Simulation summary

At the rev-vdW-DF2//r2SCAN+rVV10 level, the reaction O-H* + MgCp2 → O-Mg(C5H5)* + CpH (first ligand exchange) on amorphous SiO2 with a surface OH density of 4.1 nm⁻² (simulation cell of area 1.45 nm²) (remark: r2SCAN+rVV10 missed its lab check on barriers; a higher saddle may lie on the way; one patch of a glass that a learned potential made; the reference surface relaxed to a lower form) shows a reaction barrier with respect to the adsorbed initial state of 0.11 eV, an energy of the transition state with respect to the infinitely separated reactants of -0.98 eV, an activation barrier for the reverse reaction, starting from the adsorbed products of 0.55 eV and an overall ΔE‡ including the desorption step (greatest rise from any state to any that follows it) of 0.62 eV.